{"formula": "monoclinic KNaYScS4", "sg": "P2/m", "xc": "HSE06", "calculated E_gap [eV]": 2.99}
{"formula": "tetragonal NbAg2Cu", "sg": "P4/mmm", "case": "same cell size and shape as NbRu2Cu", "xc": "SOGGA", "calculated E_gap [eV]": 0.00}
{"formula": "hexagonal VMo3N4", "sg": "P-6m2", "case": "under +3.6% shear between [0001] and [1-100]", "xc": "HISS", "calculated E_gap [eV]": 0.00}
{"formula": "orthorhombic Ca2ZnNi2", "sg": "Immm", "case": "biaxially strained by +0.8% in the (100) plane", "xc": "HSE06", "calculated E_gap [eV]": 0.00}
{"formula": "rock-salt HfN", "case": "-0.8% [111] uniaxial strain", "xc": "HSE06", "calculated E_gap [eV]": 0.00, "experimental value": "unstrained HfN (Fm-3m): band gap 0 eV (a metal, no gap)"}
{"formula": "orthorhombic ZrNb2", "sg": "Cmcm", "xc": "HISS", "calculated E_gap [eV]": 0.00}
{"formula": "rutile PbO2", "case": "-1.5% [100] uniaxial strain", "xc": "SOGGA", "remark": "doubtful: the cells may differ in a second way, such as a distortion that only some of them made, so their differences needn't come from the stated change", "calculated E_gap [eV]": 0.18, "experimental value": "unstrained PbO2 (β, P42/mnm): optical gap 1.7 eV"}
{"formula": "orthorhombic Au3Zn", "sg": "Cmmm", "case": "same cell size and shape as Au3Ag", "xc": "r2SCAN+D3(BJ)-ATM+SOC", "calculated E_gap [eV]": 0.00}